DFT results

crystal, symmetry, case, method, result
LaCuZr2N4, P21/m, -, r2SCAN, lattice parameter along the a axis 3.330 Å; b 11.24 Å; unit cell dimension c 5.763 Å
In8Al15GeAs20Sb4, P3m1, -, r2SCAN, lattice parameter along the a axis 8.345 Å; unit cell dimension c 20.57 Å
Sc3InO2, Pmmn, "point defect Ge_In, site fraction 1/4", r2SCAN, lattice parameter along the a axis 3.515 Å; b 10.35 Å; unit cell dimension c 5.872 Å; average distance from the dopant site to its 6 nearest neighbors 2.947 Å; relative change in volume per atom -1.162 %
Fe7Pt, Im-3m, -, r2SCAN, lattice parameter along the a axis 5.822 Å